Task: estimate the LAK on r2SCAN geometries result for a Ga atom (bonded to 4 O; 3.14 Å from the defect) at interstitial H (charge -1; as H on metal; nearest metals Ga at 1.7 Å, In at 2.0 Å, In at 2.7 Å, Ga at 3.1 Å and Ga at 3.1 Å) in amorphous InGaZnO4 cooled from the melt at 270 K/ps (remark: such values missed their lab check; a learned potential made the glass; usually not the lowest form at this charge).
Answer: quadrupole coupling C_Q of ⁷¹Ga 15.7 MHz

Task: estimate the transition-state theory on rev-vdW-DF2//r2SCAN+rVV10 result for the reaction O-[C5H15N2Si]* + MoO2Cl2 → O-MoOCl2(O[C5H15N2Si])* at a full inhibitor layer of tris(dimethylamino)(methyl)silane (bound by SiMe(NMe2)3 + H* → SiC5H15N2* + C2H7N; 1.4 per nm²), less one molecule per cell, on a-SiO2 (4.1 OH/nm²) (1.45 nm² cell, gas at 10 Pa) (remark: not checked against measurements; one patch of a glass that a learned potential made; the slab has a lower form; with estimated vibrations).
Answer: log10 of the rate constant of the reaction from the adsorbed state in s⁻¹ (400 °C) -3.3